Calculated properties

When Ag1 Pt1 (R-3m) (at p = 2.5 GPa) is calculated with PBEsol, the cell volume per atom is 15.4 Å³ per atom.